Compound  System  Functional  Remark  Oxygen-17 quadrupolar coupling C_Q [MHz]  EFG asymmetry parameter η
a-InGaZnO4 cooled at a rate of 3 × 10¹² K/s  O atom (bonded to 1 In, 1 Ga and 1 Zn; 3.03 Å from the defect) at an O vacancy holding one H (charge -1; as H on metal; the missing O was bonded to 1 In, 1 Ga and 2 Zn; nearest metals Ga at 1.7 Å, Zn at 1.9 Å, In at 2.4 Å, Zn at 2.5 Å and Ga at 3.5 Å)  r²SCAN  such values missed their lab check; a learned potential made the glass; it may ionize in a larger cell; metals trap two of the electrons, and in HSE06 such forms are almost never as stable as charge +1  4.94  0.72